Ca1 O2 Pb1 [Pnma], at a pressure of 8 GPa | DD-r²SCANH | theoretical smallest direct gap 3.713 eV
In1 O8 W2 Y1 [P3̄m1] | HSE | theoretical smallest direct gap 5.306 eV
As2 Ga2 In3 P3 [Imm2], biaxial ε∥ = +2%, (001) plane | GAM | theoretical smallest direct gap 0.263 eV
Cs1 I1 O6 Si1 [P312] | PBE0+SOC | theoretical smallest direct gap 5.966 eV | shear modulus (Hill average) 32.93 GPa | Young's modulus (Hill average) 84.96 GPa | elastic constant C11 208.2 GPa | elastic constant C12 81.27 GPa | elastic constant C13 15.86 GPa
Cd1 Mg2 Te4 Zn1 [Pmm2], +1.12% shear, axes [010] and [100] | evGW0@r²SCAN | theoretical smallest direct gap 2.816 eV
Ga1 In1 S2 Se1 [Cm], biaxial ε∥ = +2.25%, (001) plane | GGA-PBEsol | theoretical smallest direct gap 0.393 eV
Hg4 S1 Se2 Te1 [P4̄m2] | HISS+SOC (remark: doubtful: the gap is so narrow that the bands may be crossed or inverted) | theoretical smallest direct gap 0.077 eV
BeCd2Se3 [P3m1] | evGW0@r²SCAN | theoretical smallest direct gap 2.022 eV
Fe2 Na1 O4 Tl1 [C2] | HSE | theoretical smallest direct gap 3.291 eV | largest spin moment on one atom 3.870 μB
InGa2AlO6 [R-3] | GW (G0W0@HSE06) | theoretical smallest direct gap 5.539 eV
ordered In₀.₅Ga₀.₅S [R3m] | RS-DDH+SOC | theoretical smallest direct gap 2.137 eV
Ba1 Cu1 Sb1 [P6̄m2] | CAM-B3LYP | theoretical smallest direct gap 3.849 eV
Ba3 O9 Sc4 [R3̄] | r²SCAN+D3(BJ) | theoretical smallest direct gap 4.215 eV
H6 Na2 Sn1 [Fm3̄m] | r²SCAN+SOC | theoretical smallest direct gap 1.351 eV
wurtzite MgSe [P63mc], +2.25% uniaxial strain along [1-100] | ωB97X | theoretical smallest direct gap 7.927 eV; vs expt.: unstrained MgSe (zinc blende, F-43m): band gap 4.05 eV (300 K)
chalcopyrite ZnGeP₂, biaxial ε∥ = +0.5%, (110) plane | HSE | theoretical smallest direct gap 2.109 eV | energy relative to the unstrained cell 0.576 meV/atom | mean in-plane stress, positive in tension 0.909 GPa; vs expt.: unstrained ZnGeP2 (chalcopyrite, I-42d): smallest direct gap 2.34 eV (298 K, at Gamma)
rhombohedral Bi₂Te₃ [R3̄m], uniaxial strain ∥ [112̄0]: -3% | r²SCAN+rVV10 | theoretical smallest direct gap 0.676 eV; vs expt.: unstrained Bi2Te3 (R-3m): smallest direct gap 0.18 eV
rutile SnO₂ [P4₂/mnm] | QSGW | theoretical smallest direct gap 3.929 eV; vs expt.: band gap 3.7 eV (n-type)
zinc-blende ZnSe, uniaxial strain ∥ [001]: +3% | LDA | theoretical smallest direct gap 1.166 eV; vs expt.: unstrained ZnSe (cubic, F-43m): band gap 2.6 eV
In1 Li1 O2 [R3̄m] | CAM-B3LYP | theoretical smallest direct gap 7.305 eV
Se1 Te5 Zn6 [P4̄m2] | HSE | theoretical smallest direct gap 2.203 eV | hole mass (harmonic mean over directions) 0.246 m_e
S2 Sn1 [R3̄m], uniaxial strain ∥ [11̄00]: +3% | HSE06+D3(BJ) | theoretical smallest direct gap 2.479 eV | energy relative to the unstrained cell 7.644 meV/atom | uniaxial stress, positive in tension 3.704 GPa; vs expt.: unstrained S2 Sn1 (CdI2 type, P-3m1): smallest direct gap 2.88 eV (single crystal, forbidden direct transitions, optical absorption)
As4 Be1 Sn2 Zn1 [I4̄] | r²SCAN | theoretical smallest direct gap 0.798 eV
Pb4 Se4 Te1 Zn1 [I4/m] | HSE | theoretical smallest direct gap 1.542 eV